{"compound": "amorphous In-Ga mixed oxide with a molar In-to-Ga ratio of 1:2", "system": "O atom (bonded to 1 In and 3 Ga; 3.44 Å from the defect) at an O vacancy (charge 0; the missing O was bonded to 1 In and 2 Ga; nearest metals Ga at 1.6 Å, In at 1.7 Å, Ga at 1.9 Å, Ga at 3.0 Å and Ga at 3.4 Å)", "method": "HSE06 on r2SCAN geometries", "remark": "such values missed their lab check; a learned potential made the glass", "¹⁷O quadrupole coupling C_Q (eQV_zz/h) [MHz]": 2.17}
{"compound": "non-crystalline In–Ga–Zn oxide with [In]:[Ga]:[Zn] = 1:3:2", "system": "O atom (bonded to 2 Ga and 1 Zn; 3.24 Å from the defect) at interstitial H (charge +1; as a hydroxyl; nearest metals Zn at 2.2 Å, Zn at 2.4 Å, In at 2.6 Å, Zn at 2.6 Å and Ga at 2.9 Å)", "method": "HSE06 on r2SCAN geometries", "remark": "such values missed their lab check; a learned potential made the glass", "¹⁷O quadrupole coupling C_Q (eQV_zz/h) [MHz]": 5.21}